Calculated properties

- O8Si2TiZr in I-4: LAK (remark: doubtful: it includes the strain energy of another functional's geometry) excess enthalpy over a mechanical mixture of I41/a ZrSiO4 and I41/a TiSiO4 18.25 meV per atom